MgI₂ (space group #136) was studied in HSE, where its net spin moment equals 0.0 μ_B/atom.
Within Boltzmann equation in r2SCAN+U, CuCsO (space group #142) (temperature: 300) is found to have a Tr(κph)/3 at 300 K from the phonon Boltzmann equation at the r2SCAN+U level of 0.49 W/(m K), a lattice thermal conductivity along the least conductive direction at 300 K (BTE, r2SCAN+U) of 0.43 W/(m K), a ratio of maximum to minimum directional lattice thermal conductivity at 300 K from the Boltzmann transport equation with r2SCAN+U of 1.40, a mean fractional phonon linewidth ⟨Γ/ω⟩ at T = 300 K from r²SCAN+U of 7.5 % and a relative coherence contribution to the lattice thermal conductivity at 300 K (r2SCAN+U) of 48 %.